{"compound": "β-Si3N4(0001) with NH2 at 6.0 × 10¹⁴ cm⁻² and NH at 6.0 × 10¹⁴ cm⁻²", "system": "reaction N-H* + Y(MeCp)3 → N-Y(MeCp)2* + MeCpH (first ligand exchange), periodic cell with a 1.50 nm² cross section", "method": "transition-state theory on HSE06-D3(BJ)//r2SCAN+rVV10", "remark": "r2SCAN+rVV10 missed its lab check on barriers", "log10 of the rate constant of crossing the barrier in s⁻¹ (from the adsorbed state, 100 °C)": -11.0, "log10 of the rate constant of crossing the barrier in s⁻¹ (from the adsorbed state, 200 °C)": -6.1, "log10 of the rate constant of crossing the barrier in s⁻¹ (from the adsorbed state, 300 °C)": -2.9, "log10 of the rate constant of crossing the barrier in s⁻¹ (from the adsorbed state, 400 °C)": -0.6}